First-principles data

BaPtZn (No. 194), uniaxially strained by +1% along [11-20]; HSE; DOS near EF (about ±0.2 eV) 0.359 states/eV per atom; strain energy Es 0.504 meV atom⁻¹; longitudinal stress in uniaxial tension (+) or compression (−) 0.634 GPa
V2MoTe6 (C2/m), -2.25% uniaxial strain along [010], other dimensions held; DFT-LDA; DOS near EF (about ±0.2 eV) 0.500 states/eV per atom; strain energy Es 5.171 meV atom⁻¹; longitudinal stress in uniaxial tension (+) or compression (−) -2.870 GPa
HfFe4Au (No. 216); SCAN+rVV10; formation enthalpy -0.25 eV per atom
MgSc2InN (No. 123); r²SCAN (remark: without LO-TO splitting); highest Γ-point phonon frequency 483 cm^-1